DFT results

* α-cristobalite SiO2(101) with 4.9 single silanols per nm², band of the Hf-O stretch of O bonded to C and Hf (2 modes per cell) at the reacting site after the step O-H* + Hf(OMe)4 → O-Hf(OMe)3* + MeOH, 1.6 nm² cell: r²SCAN+rVV10 (remark: the product may have lower forms; less sure, as it couples to atoms that were held) share of the assigned vibration in the band 76 %
* β-Si$_{3}$N$_{4}$(0001) surface terminated with 6.0 NH$_{2}$ and 6.0 NH per nm², band of the bend of NH bonded to two Si (mixed with the rock of NH2 bonded to Si; the lower in wavenumber of 2 such; one mode per cell) at the reacting site before the step N-MoF5* + NH3 → N-MoF4(NH2)* + HF (earlier: MoF6 binds at N-H and loses F as HF; one surface proton had also moved), 1.5 nm² cell: r²SCAN+rVV10 share of the assigned vibration in the band 44 %
* Mo(110) (clean), band of the bend of CH bonded to two C and Mo (mixed with the bend of CH bonded to two C and two Mo; the 2nd highest in wavenumber of 6 such; one mode per cell) at the reacting site after the step aniline → NHPh* + H* (aniline dissociates at a bond to H), 1.1 nm² cell: r²SCAN+rVV10 (remark: the product may have lower forms) share of the assigned vibration in the band 47 %
* InGaZnO$_{4}$ (amorphous, surface OH: 6.9 nm⁻²), band of the bend of OH bonded to Ga and Mo (mixed with the Mo-Cl stretch of Cl bonded to Mo; the lower in wavenumber of 2 such; one mode per cell) at the reacting site after the step O-H* + MoO2Cl2 → O-MoO2Cl* + HCl, 1.2 nm² cell: r²SCAN+rVV10 (remark: one small patch, and a learned potential made the glass; the product may have lower forms; less sure, as it couples to atoms that were held) share of the assigned vibration in the band 37 %